Computed values

Formula  System  Functional  Remark  Shortest C-Mo contact [Å]  Mean Bader charge Q_B per C impurity atom [e]  Mean Voronoi cell volume of solute C [Å³]
C at the asymmetric 35.4° grain boundary (1 -4 1)/(-11 -4 5) (Σ27) in bcc Mo  minimum-energy arrangement found, solute density 3.17 atoms nm⁻²  DFT-r2SCAN  the solute changed the boundary's structure  2.09  -1.54  10.2